Calculations on ordered AlP₀.₅As₀.₅ [P4̄m2] with PBE yield a frequency of the lowest Γ-point optical mode (negative values denote imaginary frequencies) of 120.4 cm^-1.
With PET-MAD-S 1.6 (machine-learned potential), we obtain for KSr2AsCl2 [P-6m2] a frequency of the lowest Γ-point optical mode (negative values denote imaginary frequencies) of 53.29 cm^-1.